Simulation summary

wurtzite CdS in P63mc, bismuth at the sulfur position, each chemical potential set to the energy per atom of the pure element | rev-vdW-DF2 with HSE06 band edges (remark: not checked against measurements) | formation energy with the Fermi level at midgap: 3.23 eV | lowest-formation-energy charge state at midgap: 0.00 e
amorphous GaZnO_x (Ga/Zn = 1/5), O atom (bonded to 1 Ga and 3 Zn at 1.95 to 2.02 Å), pristine structure from quench run 3 | LAK on r²SCAN geometries (remark: such values missed their lab check; a learned potential made the glass) | nuclear quadrupole coupling constant C_Q of ¹⁷O: -1.34 MHz
hexagonal GaN, gold at the gallium position, charge -1, spin 1/2, about C3v symmetry, nucleus: Ga with 4 N at 1.92 to 1.96 Å, 3.21 Å from the atom with the most spin, mean of 3 alike | PBEsol on HSE06 geometries (remark: the isotropic part lacks core polarization) | isotropic hyperfine parameter a(⁶⁹Ga): -36.7 MHz | b(⁶⁹Ga) (axial hf term, A∥ = a + 2b): 1.09 MHz
diamond cubic Si in Fd-3m, S on Si's site next to S on Si's site, in its lowest form at each charge | HSE06 | defect level E(+1/0) − E_v, hydrostatic strain with ΔV/V₀ = -1.5%: 1.014 eV | defect level E(+1/0) − E_v, hydrostatic strain with ΔV/V₀ = +1.5%: 1.048 eV | (+1/0) transition level above the valence band maximum under -2% biaxial (001) in-plane strain, for the lowest-energy orientation: 0.856 eV | defect level E(+1/0) − E_v in the most stable orientation, uniaxially stressed along [110] to -1% strain: 0.958 eV | defect level E(+1/0) − E_v in the most stable orientation, uniaxially stressed along [110] to +1% strain: 1.019 eV
Ni(C2H4)Cl(ads) on NiAl(100) with Al termination | rev-vdW-DF2 (remark: this method missed its lab check) | E_f (vs. Ni(s), CH4(g), HCl(g), H2(g)): -1.43 eV
Pt(111)/wz-AlN(0001)/Pt(111) heterostructure under short-circuit conditions, 8 cation planes thick, fcc Pt strained to fit the film, abrupt single-domain model, with 2/3 N added for each outermost cation at its top interface, at the top electrode | PBEsol on r²SCAN+rVV10 geometries (remark: the same calculation in r2SCAN+rVV10 missed its lab check; an electrode reconstructed; includes any change in the interface's bonding) | electron barrier with polarization pointing away from the electrode minus that with it pointing toward the electrode: 0.49 eV
rhombohedral LaAlO3, interstitial hydrogen adjacent to strontium at the lanthanum position, defect charge of 0 | r²SCAN (remark: such values missed their lab check) | initial-state O 1s core-level binding energy shift relative to the pristine crystal for an atom 1.8 Å from the defect center: 1.78 eV | initial-state O 1s core-level binding energy shift relative to the pristine crystal for an atom 1.9 Å from the defect center: 0.14 eV | initial-state O 1s core-level binding energy shift relative to the pristine crystal for an atom 2.3 Å from the defect center: -0.10 eV | initial-state O 1s core-level binding energy shift relative to the pristine crystal for an atom 2.6 Å from the defect center: -0.02 eV | initial-state O 1s core-level binding energy shift relative to the pristine crystal for an atom 2.9 Å from the defect center: -0.18 eV | initial-state O 1s core-level binding energy shift relative to the pristine crystal for an atom 3.1 Å from the defect center: -0.12 eV
zinc blende GaAs, interstitial nickel, lowest-energy configuration for each charge state | r²SCAN | minimum principal component of the elastic dipole tensor, charge state +1, Fermi level at the valence band maximum (positive for expansion): 1.0 eV | intermediate principal value of the elastic dipole tensor (positive = expansive) for charge state +1, Fermi level at the VBM: 4.0 eV | P_max(q = +1, E_F = E_VBM), largest eigenvalue of the elastic dipole tensor (positive = expansion): 4.0 eV
α-quartz SiO2 in P3221, sulfur at the oxygen position adjacent to hafnium at the silicon position, charge +3, spin 1/2, about C1 symmetry, nucleus: O with 2 Si at 1.59 to 1.64 Å, 3.89 Å from the atom with the most spin | HSE06 | ¹⁷O isotropic hyperfine coupling constant: -3.16 MHz | anisotropic ¹⁷O hyperfine coupling constant b (A∥ = a + 2b): -0.71 MHz | ¹⁷O C_Q: -5.70 MHz | quadrupole asymmetry parameter: 0.21 | N↑ − N↓ in the atom's Voronoi cell: 0.003 electrons | atomic p spin population ρ_p (PAW sphere): 0.003 electrons
(2×2)-O/Ru(0001) (0.25 ML, hcp hollow), C atom (bonded to 3 H and C; one of 6 alike) of intact adsorbed 2,2,6,6-tetramethyl-3,5-heptanedione (enol), surface coverage 0.57 nm⁻² | r²SCAN ΔSCF on r²SCAN+rVV10 geometries (remark: its lab check passed, but had no case like this) | E_B(C 1s) (E_F = 0, calibrated to one experimental line): 284.85 eV
WSi2 in I4/mmm, phosphorus diffusing interstitially, P replacing Si by kick-out, maximum-energy transition state for migration along [001], coordination of P: 2 Si + 2 W | r²SCAN | shortest phosphorus-silicon distance: 2.10 Å | shortest phosphorus-tungsten distance: 2.20 Å | distance from P to the nearest ideal Si lattice site: 1.48 Å | site-to-site distance d for the P jump: 1.43 Å
single Ir atom adsorbed at an A-type, square-microfaceted step of Ag(111) | PBEsol (remark: the adatom is metastable, as it's lower once it enters or rearranges the surface) | energy change for attachment to the step from the lower terrace, relative to the terrace site: -1.242 eV
amorphous In-Ga-Zn-O (In:Ga:Zn = 5:1:3), Ga atom (bonded to 4 O; 3.74 Å from the defect) at an O vacancy (charge 0; the missing O was bonded to 4 In; nearest metals In at 1.8 Å, In at 1.9 Å, In at 1.9 Å, In at 3.6 Å and In at 3.7 Å) | HSE06 on r²SCAN geometries (remark: such values missed their lab check; a learned potential made the glass) | quadrupole interaction constant C_Q of the ⁷¹Ga nucleus: -16.5 MHz
an extra C atom in amorphous Ta50N32O18, in one cell, at the most stable site, with nearby atoms Ta 2.13, Ta 2.17, Ta 2.17, Ta 2.18, Ta 2.38, Ta 2.41 Å away, without zero-point energy | PBEsol on rescaled r²SCAN geometries (remark: not checked against measurements; a most stable site has a host atom moved to another place, and a lower one may have been missed; a learned potential made the glass) | E_s at the most stable site per atom (diamond reference): -0.52 eV
dissociation of adsorbed SiI3 into adsorbed SiI2 and I on the Si/Ti-terminated Ti5Si3(0001) surface | harmonic transition-state theory on r²SCAN+rVV10//rev-vdW-DF2 (remark: the same calculation in rev-vdW-DF2 missed its lab check on barriers; run without spin, with rev-vdW-DF2's change with spin added; the program warned about an electronic state; the barrier may be far too high, as the path may not begin at the reactant's lowest pose; no saddle, as the path falls straight to the products; further bonds break past the saddle) | log10 of the forward rate constant in s⁻¹ at 200 °C: 7.9 | log10 of the forward rate constant in s⁻¹ at 300 °C: 8.8 | log10 of the forward rate constant in s⁻¹ at 400 °C: 9.5 | log10 of the reverse rate coefficient in s⁻¹ per surface site at 300 °C, for unit coverages of the reacting species: -4.4
vitreous Ta2O5, reaction Ta-O + CH3OH → Ta-OCH3 + H-O of one molecule with one Ta-O bond, at the bond site of the lowest-energy saddle point identified | rev-vdW-DF2 on r²SCAN+rVV10 geometries (remark: barely checked against measurements; a learned potential made the glass; probably about 0.2 eV too low, to judge by coupled cluster on molecules; the search is unsure in glasses with a metal; the attacked bond doesn't fully break) | activation energy relative to the molecule's lowest-energy state next to the bond: 0.39 eV
IrSi in Pnma, Ag migration by the vacancy mechanism, on Si's site, paired with a vacancy of Si, axes b < a < c, rich limits set by the pure elements or spontaneous vacancies, ignoring other compounds | RPBE on r²SCAN geometries (remark: the same calculation in r2SCAN missed its lab check; diffusion in real samples may be far faster) | Ir-rich activation energy for diffusion via equilibrium vacancies: 2.43 eV | Si-rich activation energy for diffusion via equilibrium vacancies: 3.76 eV
amorphous HfO2 with 6.7 OH per nm², then modified (added HCl: 0.8 per nm²), recoil ejection of H2O from the surface, 1.19 nm² cell, 0 K, initial velocity along the outward normal given to the whole H2O unit, which is anchored by 1 O-Hf bond and whose O sits 0.73 Å below the top atom | r²SCAN (remark: a learned potential made the glass) | length of the O-Hf bond anchoring it to the surface prior to recoil: 2.19 Å | mean oxygen-hydrogen bond length within the group before the kick: 1.01 Å | total QTAIM charge of the group prior to recoil: 0.02 e | net Bader charge of the kicked oxygen atom prior to recoil: -1.31 e | avg. Bader charge (bonded Hf neighbors, pre-kick): 2.63 e
cubic diamond (C), interstitial copper, best-case growth conditions for incorporation, μ_Cu = 0 eV with the elemental standard state as zero | r²SCAN with HSE06 band edges (remark: a lower state may be missing; not checked against measurements) | defect formation energy at the valence band maximum (q = -1): 21.98 eV
an In vacancy near the interface of pseudomorphic In0.5Ga0.5As on InP(001), 5.1 Å into the In0.5Ga0.5As from interface 1, at a site bonded to 4 As, Fermi level at the VBM of In0.5Ga0.5As, against tetragonal In | HSE06 (remark: one site in one model; a hybrid's energy for a metal is a doubtful reference; not checked against measurements) | E^f (q = -1): 3.95 eV | E^f (q = -2): 4.29 eV | E^f (q = -3): 4.87 eV
ordered Hf0.5Zr0.5O2 in Pc, oxygen monovacancy adjacent to lanthanum at the hafnium position, polar orthorhombic phase, Hf and Zr in alternate (001) planes, charge 0, spin 1/2, on the O site with 2 Hf and 1 Zr at a mean 2.11 Å, about C1 symmetry, nucleus: Zr with 7 O at 2.04 to 2.27 Å, 3.53 Å from the atom with the most spin | r²SCAN on HSE06 geometries | C_Q(⁹¹Zr): 21.3 MHz | N↑ − N↓ in the atom's Voronoi cell: 0.008 electrons
a single Sb adatom at a B step (with a triangular microfacet) of Cu(111) | transition-state theory on r²SCAN+rVV10 (remark: this method missed its lab check on barriers; the prefactor is assumed, and may be tenfold off; only a scale, as the barrier is under 3 kT) | Γ_ex per path for step descent at 25 °C: 7.1e+11 s⁻¹ | Γ_ex per path for step descent at 100 °C: 8.4e+11 s⁻¹ | Γ_ex per path for step descent at 250 °C: 1e+12 s⁻¹ | Γ_ex per path for step descent at 400 °C: 1.1e+12 s⁻¹
diamond-cubic Ge in Fd-3m, Re on Ge's site, in its lowest form at each charge | r²SCAN | isotropic elastic dipole in charge state -1 with the Fermi level at the VBM (positive for lattice expansion): -0.1 eV
α-In2Se3-type Al2SeTe2 QL, atomic order Se-Al-Te-Al-Te (bottom first), the polar form is the one with its fourfold metal below, in a form with sixfold metals and the middle anion off-centre, on the polar form's lattice | LDA (remark: not checked against measurements; rough, as the gap is nearly or fully closed; the gap closes away from the polar form, so it's sensitive to the k-mesh) | energy relative to the polar phase: -5.02 meV per 5-atom cell
reaction Ir(MeCp)(chd)* → Ir(cyclo[CH2CHCHCHCHCH])(MeCp)* + H* on Ir(211) precovered with 7.7 O per nm², 1.82 nm² cell, chd: 1,3-cyclohexadiene | harmonic transition-state theory on optB88-vdW//rev-vdW-DF2 (remark: the same calculation in rev-vdW-DF2 missed its lab check on clean surfaces' barriers; an adsorbate's ring lies on the surface, and has nearly left its metal; an adsorbed state may be short-lived; the barrier may be far too high, as the path may not begin at the reactant's lowest pose; may be too fast, as any rise to the separated fragments isn't counted) | log10 of the forward rate constant in s⁻¹ at 200 °C: -0.8 | log10 of the forward rate constant in s⁻¹ at 300 °C: 1.4 | log10 of the forward rate constant in s⁻¹ at 400 °C: 2.9
gas-phase insertion Ti(N(CH3)2)2Cl2 + SiF2 → Ti(N(CH3)2)2(SiClF2)Cl | ωB97X-D3(BJ) | internuclear distance R(Ti-Cl) of the ruptured bond in the reaction product: 3.69 Å | BO_Mayer(Ti–Cl) of the broken bond in the product: 0.05 | interatomic distance R(Ti-Si) of the newly created bond in the product: 2.50 Å | Mayer bond order (MBO) of the newly formed Ti–Si bond in the product: 0.90 | interatomic distance R(Si-Cl) of the newly created bond in the product: 2.08 Å | Mayer bond order (MBO) of the newly formed Si–Cl bond in the product: 1.08
pyridine adsorbed on bare tetragonal SrTiO3(001), TiO2-ended, molecular adsorbate, areal density 0.83 nm⁻² | RPBE-D3//r²SCAN+rVV10 (remark: the real surface's reconstruction is left out) | E_ad (negative values indicate attraction to the surface): -1.22 eV
gas-phase dissociation ScEt2(NH2) → ScEt(NH2) + C2H5 | r²SCAN-D4//ωB97X-D3(BJ) (remark: not checked against measurements) | 0 K bond dissociation energy: 2.72 eV
Si3H8* → SiH3SiH2SiH2* + H* on Cl-precovered, Si-terminated TaSi2(10-12) (9.2 Cl/nm²), periodic surface cell of 1.53 square nanometres | optB88-vdW//rev-vdW-DF2 (remark: the same calculation in rev-vdW-DF2 missed its lab check on clean surfaces' barriers; the layer has a lower arrangement that the search missed; the surface itself rearranges; the layer rearranges into a higher form than its reference, and a lower one may exist; may include a further rebuilding of the surface; the layer is metastable; getting through the layer probably has a higher barrier) | transition-state energy referenced to the vapor-phase reactant: 0.58 eV
amorphous GaZnO_x (Ga/Zn = 2/1), 16 O atoms (those within 4 Å of the defect) at an O vacancy with one H 2.0 Å away (charge -1; as H on metal; the missing O was bonded to 2 Ga and 2 Zn; the metals nearest to the vacant site are Ga at 1.5 Å, Zn at 1.6 Å, Ga at 2.0 Å, Zn at 2.7 Å and Zn at 2.8 Å) | r²SCAN (remark: not checked against measurements; a learned potential made the glass; metals trap two of the electrons; without the cell's charged background, about 0.2 eV higher per unit of positive charge) | average O 1s XPS binding-energy shift (initial-state approximation, referenced to the same atoms without the defect): -0.06 eV
the reaction CH3N(CH3)CHC(CH2)O* → CH3N(CH2)CHC(CH2)O* + H* on Ni/Si-terminated NiSi(010) (axes b < a < c) | optB88-vdW//rev-vdW-DF2 (remark: not checked against measurements) | reaction energy relative to isolated adsorbed species, without coadsorbate interactions: -0.36 eV
R3m-structured InGaZnO4 with 4.9×10²⁰ F atoms per cubic centimeter in place of 1% of its O atoms, separate Ga and Zn layers, neutral dopants (periodic supercell), site neighbored by 1 Ga and 3 Zn, pristine r2SCAN lattice, site symmetry 3m, spin-orbit coupling excluded | TASK on r²SCAN geometries (remark: not checked against measurements; another form is close in energy, and other methods may prefer it) | Fermi energy E_F above the conduction-band minimum (CBM): 0.711 eV